Computed values

Compound & Space group & Case & Method & Remark & Vacancy-induced change in total magnetic moment [Bohr magnetons] \\
\hline
chalcopyrite CuGaSe$_2$ & - & neutral Se monovacancy & r2SCAN & - & 0.00 \\
monoclinic HfO$_2$ & - & neutral O monovacancy & r2SCAN & - & 0.00 \\
ScAlGe & Cmcm & neutral Sc monovacancy & r2SCAN & - & 0.00 \\
Ca$_4$Ga$_2$N & I4$_1$/amd & neutral N monovacancy & r2SCAN & - & 0.00 \\
BaGaN & C2/m & neutral N monovacancy & r2SCAN & - & 1.47 \\
CdZn$_2$Te$_3$ & Imm2 & neutral Cd monovacancy & r2SCAN+rVV10 & - & 0.00 \\
ZnGaAlO$_4$ & Imma & neutral O monovacancy & r2SCAN & - & 0.00 \\
MnPt & P4/mmm & neutral Mn vacancy & r2SCAN & - & 4.92 \\
TbIrIn & P$\bar{6}$2m & neutral In monovacancy & r2SCAN & 4f moments left out & 0.00 \\
Cu$_2$CdGeTeSe$_3$ & Cm & neutral Cu monovacancy & r2SCAN & - & 0.00 \\
Ta$_2$N & P4/nmm & neutral N monovacancy & r2SCAN & - & 0.00 \\
InGeS$_3$ & P$\bar{3}$1m & neutral S monovacancy & r2SCAN+rVV10 & - & 0.00 \\
Sc$_2$In$_4$O$_9$ & P$\bar{3}$c1 & neutral O monovacancy & r2SCAN+rVV10 & - & 0.00 \\
Cu$_4$SnP$_{10}$ & R3m & neutral Cu monovacancy & r2SCAN & - & 0.00 \\
CdHf$_6$N$_4$ & Cmcm & neutral N monovacancy & r2SCAN & - & 0.00 \\
MnZr(BO$_3$)$_2$ & R$\bar{3}$ & neutral O monovacancy & r2SCAN+U & - & 0.00 \\
TlDySe$_2$ & R$\bar{3}$m & neutral Se monovacancy & r2SCAN & 4f moments left out & 0.00 \\
Cs$_2$ZnSnTe$_4$ & I$\bar{4}$2m & neutral Zn monovacancy & r2SCAN & - & 0.00 \\
Na4Ni5O10 & P-1 & neutral Na vacancy & r2SCAN+U & - & 1 \\
Sc$_4$Pd$_3$In & R$\bar{3}$m & neutral In monovacancy & r2SCAN & - & 0.00 \\
Ca2AsBr & R-3m & neutral Br vacancy & r2SCAN & - & 1 \\
CaCoN & P4$_2$/mmc & neutral N monovacancy & r2SCAN & - & 0.44 \\
MnNb3O6 & C2/m & neutral O vacancy & r2SCAN & - & 0.00 \\
SrFe$_2$O(PO$_4$)$_2$ & Pnma & neutral O monovacancy & r2SCAN+U & - & 0.00 \\